Li$_2$Na$_2$NpO$_5$ (Cm, monoclinic); GGA-PBEsol; volume per atom: 11.6 Å3/atom
Sb$_3$SnTe$_6$ (Cm, monoclinic); rVV10; volume per atom: 33.9 Å3/atom
Al$_2$Mo$_3$W$_2$ (R$\bar{3}$m, rhombohedral); EAM (force field); volume per atom: 16.3 Å3/atom
Fe$_2$GaTi$_3$ (P4/mmm, tetragonal); GGA-PBEsol; volume per atom: 13.4 Å3/atom